First-principles data

According to DFT (r2SCAN), an O atom (bonded to 2 In, 1 Ga and 1 Zn; 2.61 Å from the defect) at an O vacancy with one H 2.5 Å away (charge -1; as H on metal; the missing O was bonded to 2 In and 2 Zn; the metals nearest to the vacant site are In at 1.7 Å, Zn at 1.8 Å, In at 2.1 Å, Zn at 2.3 Å and Ga at 3.4 Å) in amorphous InGaZnO4 of low density (5.24 g/cm³) (remark: not checked against measurements; a learned potential made the glass; it may ionize in a larger cell; metals trap two of the electrons, and in HSE06 such forms are almost never as stable as charge +1; without the cell's charged background, about 0.2 eV higher per unit of positive charge; with the core hole its sign may differ) has an initial-state O 1s binding-energy shift (relative to its element's mean in the defect-free film) of -0.25 eV and an initial-state O 1s binding-energy shift (relative to the same atom without the defect) of -0.34 eV.